Computed values

crystal  system  method  Sharvin conductance per unit area through the (001) plane [×10¹⁵ S/m²]  Sharvin conductance per unit area through the (100) plane [×10¹⁵ S/m²]  Sharvin conductance per unit area through the (010) plane [×10¹⁵ S/m²]  Sharvin conductance per unit area through the (110) plane [×10¹⁵ S/m²]  Sharvin conductance per unit area through the (101) plane [×10¹⁵ S/m²]  Sharvin conductance per unit area through the (011) plane [×10¹⁵ S/m²]
perovskite LaO3Pd  r2SCAN structure, axes c < a < b  r2SCAN+SOC  0.480  0.510  0.221  0.424  0.422  0.405